We ran a mean-field microkinetic model on optB88-vdW//rev-vdW-DF2 (worse than guessing on published processes) on the thermal ALD recipe for Mo on Mo(110) (Mo(acac)3 dose, purge, Al(CH3)3 dose, purge) (doses: 10 Pa for 2 s then 100 Pa for 10 s, with 5 s purges, acac: acetylacetonate) (remark: this model missed its lab check; the precursor already loosens a ligand as it lands; the model has no sink for the precursor's carbon, so any that stays limits growth; no growth of Mo, with solid Al2O3 favoured; that may be false, as this functional puts deposition too far uphill; not yet steady) and found that its net Mo growth per cycle (300 °C) is 0.00 atoms/nm².